First-principles data

## NiSr3N2O (space group P4/mmm, tetragonal), biaxially strained by -0.75% in the (001) plane
PBEsol results
remark: doubtful: the gap is so narrow that the bands may be inverted
mean electron mass: 2.82 m_e

## Hg2GeSe4 (space group I-42m, tetragonal)
r2SCAN results
mean electron mass: 0.12 m_e

## CaGe4O9 (space group C2, monoclinic)
TPSS results
mean electron mass: 0.35 m_e

## C10H22MnN4O16P4 (space group P-1)
HSEsol results
remark: doubtful
mean electron mass: 6.73 m_e

## KBaBi (space group F-43m)
LDA results
mean electron mass: 0.19 m_e

## chalcopyrite CdSiP2, -2.4% strain along [110], no Poisson relaxation
HSE06 results
mean electron mass: 0.32 m_e

## MoWO6 (space group R3m, rhombohedral), biaxially strained by -1.5% in the (0001) plane
PBEsol results
mean electron mass: 0.75 m_e

## Te2Se (space group P6_3mc, hexagonal), uniaxial [0001] strain of +1.5%
r2SCAN+rVV10 results
mean electron mass: 0.12 m_e

## BaAu2HfTe4 (space group I222)
MS0 results
mean electron mass: 0.69 m_e

## FrCsMnF5 (space group Pmmm)
HSE06 results
remark: doubtful
mean electron mass: 6.52 m_e

## AlLiSiGeO6 (space group P2, monoclinic)
TASK results
mean electron mass: 0.61 m_e

## C18H12N4 (space group P-1, triclinic)
PBEsol+D3 results
mean electron mass: 1.37 m_e

## Al3CuAs2S2 (space group P-4m2, tetragonal)
LDA results
mean electron mass: 0.21 m_e

## AlN (space group Fm-3m, cubic), uniaxial [001] strain of -0.75%
r2SCAN results
mean electron mass: 0.40 m_e

## In2SeS (space group P-6m2), +1% biaxial strain in the (0001) plane
r2SCAN+D4 results
mean electron mass: 0.14 m_e

## C10H8N2S2 (space group P21/c), at 6 GPa
HSE06+D3 results
mean electron mass: 0.90 m_e

## HgPb3Se2Te2 (space group Amm2, orthorhombic)
mBJ results
mean electron mass: 0.26 m_e

## RbSO4F (space group P-1)
PBEsol results
remark: doubtful
mean electron mass: 6.56 m_e

## Sr2AsCl (space group R-3m, rhombohedral)
BEEF-vdW results
mean electron mass: 0.29 m_e

## Zn4CdS2Se3 (space group R3m, rhombohedral), biaxially strained by -1.2% in the (0001) plane
r2SCAN results
mean electron mass: 0.15 m_e

## rutile TiO2
r2SCAN+D3(BJ) results
mean electron mass: 0.88 m_e
measured: TiO2 (anatase, I41/amd): electron mass = 1 m_e (approximate)

## AlGa2P3 (space group Cm, monoclinic)
PBEsol+D3 results
remark: doubtful
mean electron mass: 0.33 m_e

## NbBaSbO6 (space group P312, trigonal)
PBEsol results
mean electron mass: 0.64 m_e

## C18H10Te2 (space group P2_1/c, monoclinic)
rVV10 results
remark: doubtful
mean electron mass: 2.05 m_e